## hydroxylated m-ZrO2(-111) with 4.5 × 10¹⁴ bridging OH/cm², reaction C5H7O2* + H2 → Hacac + H* at a full inhibitor layer of acetylacetone (enol) (bound by Hacac + OH* → C5H7O2* + H2O; 3.0 per nm²), cell footprint 1.33 nm²
r2SCAN+rVV10 results
interatomic distance across the newly formed H–Zr bond in the relaxed product: 2.02 Å